crystal & space group & case & theory & remark & result \\
\hline
W₂N (ditungsten nitride) & I4₁/amd, #141 & Ti diffusion by exchange with a vacancy, on the W sublattice, in a pair with one W vacancy & r²SCAN & not checked against measurements; may be off by 1 eV or more, as the host rearranges round the W vacancy; the host's order may not be its lowest; the ideal crystal is unstable in this method & impurity–vacancy binding energy (positive if attractive) 1.32 eV \\
originally adsorbate-free NiSi(010) (space group setting Pnma, shortest cell edge b) after an uptake of 3.5 F atoms/nm² & - & removal of one surface atom as NiF2(g), 1.13 nm² surface cell & RPBE//r2SCAN+rVV10 & not checked against measurements; an upper bound; the starting surface has a lower form & energy cost of removal at the easiest site found, with any ligands abstracted from the surface 5.88 eV \\
an isolated pair of neutral Li and In atoms & - & lowest electronic state found, head-on collision, by centre-of-mass energy & scalar-relativistic PBE0 & not checked against measurements & distance of closest approach at 1 eV 1.910 Å; distance of closest approach at 3 eV 1.651 Å; distance of closest approach at 10 eV 1.313 Å; distance of closest approach at 30 eV 1.023 Å; distance of closest approach at 100 eV 0.749 Å; distance of closest approach at 300 eV 0.519 Å \\
MoO(NH)* → Mo(NH)* + O* on the Mo/N-terminated β-Mo₂N(001) surface & - & - & r2SCAN+rVV10//rev-vdW-DF2 & the same calculation in rev-vdW-DF2 missed its lab check; the saddle has no imaginary mode on a rigid slab & forward activation barrier from the adsorbed reactant 2.20 eV \\
Ga-doped monoclinic Hf₀.₅Zr₀.₅O₂ (P21/c) with Ga on 6.25% of cation sites and charge-compensating vacancies on 1.56% of O sites & - & in-plane lattice fixed to the polar phase's (001) plane at +2% biaxial strain, most stable orientation of this phase, one Hf₁₅Zr₁₅Ga₂O₆₃ special quasirandom structure & LDA & not checked against measurements & shortest cell edge in the pseudocubic setting 5.078 Å; intermediate edge length of the pseudocubic cell 5.085 Å; largest of the three pseudocubic cell lengths 5.289 Å \\
bare, distorted (100) surface of cubic TaN & - & C atom (in C5H7O; bonded to O and 2 C) of reacted acetylacetone (enol) (split into C5H7O (on Ta) and OH (on Ta)), coverage = 0.65/nm2 & r2SCAN+rVV10 & the thin slab distorts; the surface is metastable, as it has a lower form; other products may be lower & d(C–O) 1.30 Å; minimum C–C bond length 1.40 Å; max. C-C bond distance 1.50 Å; vertical position with respect to the top non-H surface atom prior to adsorption 2.5 Å \\
Al-terminated fluorite PtAl2(111) with a flat, clean surface & - & as-cut spacing of 0.85 Å from the top layer to the (Pt) layer below, primitive surface cell & PBEsol + Boltzmann transport & the same calculation in r2SCAN missed its lab check on pure metals & degree of diffuse electron scattering, 1 - p (0 when purely specular) 0.718; thickness-normalized surface resistivity contribution, Δρ·t per surface, thick film 11.24 μΩ cm nm; degree of diffuse electron scattering 1 - p without relaxation (0 when purely specular) 0.721; resistivity increase due to surface scattering times film thickness, per surface, for thick films with specularity set to zero 15.66 μΩ cm nm \\
Hf(NMe2)4 adsorbed on hydroxylated monoclinic HfO2(-111), with 2.3 terminal OH and 2.3 bridging OH per nm² & - & molecular adsorption, coverage 0.76 nm⁻² & RPA+rSE@PBEsol//r2SCAN+rVV10 & not checked against measurements; at best metastable, as a reacted form is lower in r2SCAN+rVV10 & adsorption energy, defined as E(adsorbate/surface) − E(surface) − E(free adsorbate) -3.32 eV \\
a-InGaZnO₄ (cooling rate 270 K/ps) & - & Zn atom (bonded to 5 O; 1.57 Å from the defect) at an O vacancy (charge +2; the missing O was bonded to 2 In and 2 Zn; nearest metals Zn at 1.6 Å, Zn at 1.9 Å, In at 2.5 Å, In at 2.6 Å and Ga at 3.0 Å) & LAK on r2SCAN geometries & such values missed their lab check; a learned potential made the glass; includes a lasting rearrangement of the glass & C_Q (e²qQ/h) of ⁶⁷Zn 24.6 MHz \\
aqueous [Ru(C2H3N3)(OH)(H2O)4]²⁺ & - & octahedral, doublet, ligand bound by 1 ring N, protonated at ring N; ligand, in any protonation state: 1,2,3-triazole & ωB97M-V/SMD//B3LYP-D4 with no outer waters & - & highest occupied orbital eigenvalue εH -9.598 eV; ε_LUMO (orbital may be diffuse) -0.834 eV; solvation energy ΔE_solv in implicit solvent -856.6 kJ mol⁻¹; dipole moment (origin at the center of mass) 4.95 D \\
CH₃NC(CH₂)N* → CH₂CN* + CH₃N* on Al-terminated RuAl(100) & - & - & optB88-vdW//rev-vdW-DF2 & the same calculation in rev-vdW-DF2 missed its lab check & forward activation barrier from the adsorbed reactant 1.26 eV \\
magnesium and molybdenum co-doped AlN, rocksalt phase, at 12.5% and 4.17% of the cation sites, respectively & - & zero external stress, random alloy modelled by one Al₄₀Mg₆Mo₂N₄₈ SQS & LDA & the same calculation in r2SCAN+rVV10 missed its lab check & ΔE relative to wurtzite 83.9 meV per formula unit \\
CH₃NH* → CH₃* + NH* on Si-terminated TaSi₂(101̄2) & - & - & rev-vdW-DF2 & this method missed its lab check; the surface itself rearranges & forward activation barrier from the adsorbed reactant 2.16 eV \\
the gas-phase dissociative electron attachment e⁻ + Mo(C4H6)(CO)2 → Mo(C4H6)(CO)⁻ + CO & - & ligand: butadiene & B2GP-PLYP-D3(BJ)//ωB97X-D3(BJ) & not checked against measurements; a ground state's spin is unsure & thermochemical reaction threshold ΔE(0 K) 1.17 eV \\
α-cristobalite SiO₂(101) with 4.9 Q3 silanols per nm² & - & etch step (*NH)(*O)2SiF + HF(g) + H2O(g) → (*O)2SiF2···*NH2 + H2O(g) (HF adding across the Si-N back bond, with H2O as the proton's relay; NH in place of one of the site's O neighbours), 1.63 nm² surface cell & ωB97M-V//r2SCAN+rVV10 with a CCSD(T) cluster correction & r2SCAN+rVV10 missed its lab check on barriers & intrinsic activation energy (relative to the adsorbed reactant) 1.04 eV; energy of the TS referenced to the separated reactants -0.01 eV; reverse reaction barrier with the products still adsorbed 0.88 eV \\
aqueous cleavage of the Si-O bond of SiF2-O in the ring SiF2O(SiH2O)2 (a cluster model of strained SiO2) by F⁻ & - & 1 M etchant, 3 more waters treated explicitly, associative channel & ωB97M-V/SMD//B3LYP-D4 & this method missed its lab check & activation free energy at 25 °C (largest rise from the reactants or any earlier minimum) 38.9 kJ mol⁻¹; decadic logarithm of the Eyring–Polanyi rate per bond in s⁻¹ at 25 °C with etchant at 1 mol dm⁻³ 6.0; Eyring log(k2/M⁻¹ s⁻¹) per bond at 25 °C and infinite dilution 7.7 \\